Computed values

We ran EAM (force field) on AuPtAg<sub>10</sub> (space group Fmmm) and found that its aggregate shear-wave velocity V<sub>S</sub> is 1.660 km s⁻¹ and its Debye temperature derived from elastic moduli is 217.9 K.
We ran HISS+SOC on In<sub>2</sub>BaO<sub>4</sub> (space group I4<sub>1</sub>/amd) and found that its aggregate shear-wave velocity V<sub>S</sub> is 2.159 km s⁻¹ and its Debye temperature derived from elastic moduli is 290.4 K.
We ran HSE06 on Sn<sub>3</sub>Mg<sub>4</sub>Ca<sub>4</sub>Ge (space group I4mm) and found that its aggregate shear-wave velocity V<sub>S</sub> is 3.022 km s⁻¹ and its Debye temperature derived from elastic moduli is 332.3 K.
When Au<sub>2</sub>PtPdCa<sub>4</sub>P<sub>4</sub> (space group Imm2) is calculated with PET-OMat-S (machine-learned potential), the aggregate shear-wave velocity V<sub>S</sub> is 2.181 km s⁻¹ and the Debye temperature derived from elastic moduli is 264.4 K.
We ran MACE-MPA-0 (machine-learned potential) on ordered Ta<sub>0.5</sub>Nb<sub>1.5</sub>Mn (space group Fmm2) and found that its aggregate shear-wave velocity V<sub>S</sub> is 2.181 km s⁻¹ and its Debye temperature derived from elastic moduli is 289.9 K.
We ran PET-OMAD-S (machine-learned potential) on La<sub>6</sub>P<sub>2</sub>Se<sub>3</sub>S (space group C2) and found that its aggregate shear-wave velocity V<sub>S</sub> is 2.024 km s⁻¹ and its Debye temperature derived from elastic moduli is 226.6 K.
We ran PBEsol on Zn<sub>3</sub>CdSe<sub>3</sub>Te (space group Pmm2) and found that its aggregate shear-wave velocity V<sub>S</sub> is 2.045 km s⁻¹ and its Debye temperature derived from elastic moduli is 233.0 K.
We ran PBEsol on Al2B3N4P (space group Imm2) and found that its aggregate shear-wave velocity V<sub>S</sub> is 7.263 km s⁻¹ and its Debye temperature derived from elastic moduli is 1159 K.
When GaAl<sub>2</sub>EuSi (space group I4mm) is calculated with PBEsol, the aggregate shear-wave velocity V<sub>S</sub> is 2.324 km s⁻¹ and the Debye temperature derived from elastic moduli is 291.2 K.
We ran PBEsol on CoAg<sub>2</sub>Br<sub>4</sub> (space group I-42m) and found that its aggregate shear-wave velocity V<sub>S</sub> is 0.962 km s⁻¹ and its Debye temperature derived from elastic moduli is 104.9 K.
When AlInMgSeS<sub>3</sub> (space group P1) is calculated with PET-OMAD-S (machine-learned potential), the aggregate shear-wave velocity V<sub>S</sub> is 2.254 km s⁻¹ and the Debye temperature derived from elastic moduli is 258.6 K.
We ran PBEsol on PtCu3 (space group Pmmm) and found that its aggregate shear-wave velocity V<sub>S</sub> is 2.215 km s⁻¹ and its Debye temperature derived from elastic moduli is 320.5 K.